Formula  System  Method  Remark  Result
isolated system of one neutral rhenium atom and one neutral thallium atom  lowest-energy state found, with respect to the isolated atoms  scalar-relativistic ωB97M-V  not checked against measurements  interaction potential at an internuclear distance of 0.45 Å 7972.8 eV; interaction potential at an internuclear distance of 0.5 Å 5540.3 eV; interaction potential at an internuclear distance of 0.6 Å 2856.6 eV; interaction potential at an internuclear distance of 0.7 Å 1590.3 eV; interaction potential at an internuclear distance of 0.8 Å 925.2 eV; interaction potential at an internuclear distance of 0.9 Å 557.0 eV
isolated system of one neutral rhenium atom and one neutral iridium atom  lowest-energy state found, with respect to the isolated atoms  scalar-relativistic LDA  not checked against measurements; lacks spin-orbit coupling, which matters here  interaction potential at an internuclear distance of 1.8 Å -3.070 eV; interaction potential at an internuclear distance of 2 Å -5.611 eV
isolated system of one neutral osmium atom and one neutral iridium atom  lowest-energy state found, with respect to the isolated atoms  scalar-relativistic r2SCAN  not checked against measurements  interaction potential at an internuclear distance of 1 Å 299.5 eV
an isolated pair of neutral Lu and Re atoms  lowest electronic state found, relative to the separate atoms  scalar-relativistic r2SCAN  not checked against measurements  interaction potential at an internuclear distance of 0.4 Å 10125.2 eV; interaction potential at an internuclear distance of 0.45 Å 7055.7 eV; interaction potential at an internuclear distance of 0.5 Å 4963.5 eV; interaction potential at an internuclear distance of 0.6 Å 2521.3 eV; interaction potential at an internuclear distance of 0.7 Å 1347.7 eV; interaction potential at an internuclear distance of 0.8 Å 756.7 eV